1. HfO2 (Pca21), Y on Hf's site next to interstitial H, charge +1, spin 1/2, about C1 symmetry, nucleus: Hf with 7 O at 2.05 to 2.22 Å, 2.15 Å from the atom with the most spin: HSE06 (remark: the electron may be partly the host's own; the isotropic part lacks core polarization) A$_{iso}$(¹⁷⁷Hf) -21.5 MHz, ¹⁷⁷Hf dipolar HFC A$_{dip}$ (A∥ = A$_{iso}$ + 2A_dip) 0.72 MHz